yttrium hexaboride (Pm3̄m), (1 1 0) slab, 8.6 Å film by HISS → calculated energy gap 0.00 eV
Ag₆Mo₂O₇F₃Cl (P3m1), neutral O monovacancy (V_O) (site 1 of 3), 38-atom cell by DFT-PBEsol → calculated largest eigenvalue gap in the neighborhood of the Fermi level 1.611 eV, calculated HOMO-LUMO gap 1.611 eV
YAlCO (P6₃mc) by DFT (LDA) → average electron effective mass 0.47 m_e
GeSbTe (Pnna), 2D slab, 1 layer by TASK → calculated energy gap 1.93 eV
niobium tungsten molybdenum telluride NbWMo₂Te₈ (Pm), As replacing Te (As_Te) (site 7 of 8), 1 in 32 by rVV10 → substitution energy E_sub 0.39 eV
CaBiO2I (Cmcm), (110) surface, 10.5 Å film by DFT-r2SCAN → electron affinity (EA) 2.01 eV
BaAgBiS3 (P21/m), (001) surface, 8.8 Å film by PET-OMAD-S+D3(BJ) (machine-learned potential) → surface energy per unit area 0.65 J/m2
La-Rh-Pd compound La₂Rh₂Pd (Immm) by vdW-DF2 (remark: doubtful: it includes the strain energy of another functional's geometry) → ΔHf -0.78 eV atom⁻¹
barium palladium silicide BaPdSi₃ (I4mm), (1 0 0) slab, 4.4 Å film by MS-PBEl → electron work function 3.28 eV
Ta-W compound Ta₂W₃ (R3̄m), (0001) slab, 13.9 Å film by DFT-r2SCAN → mean NN distance 2.683 Å, slab thickness between the outermost nuclei 12.52 Å, shortest interatomic distance 2.530 Å
LuBiO4 (C2/c), (010) surface, 10.9 Å film by TM → E_vac − E_VBM 7.15 eV
TiRhCo2 (P4/mmm), neutral Ti vacancy, 32-atom cell by DFT-r2SCAN → mean radial displacement of the defect's first coordination shell (positive outward) -0.070 Å, maximum host-atom displacement Δr_max 0.082 Å